First-principles data

Compound & Space group & System & Functional & Remark & Substitution energy [eV] \\
\hline
CuBS2 & I-42d & O substituting for S, 1 in 16 & DFT (r2SCAN) & - & -1.60 \\
AgMnTiS4 & Imma & Cu substituting for Ag, 1 in 4 & DFT (r2SCAN) & doubtful: it includes the strain energy of another functional's geometry & -0.44 \\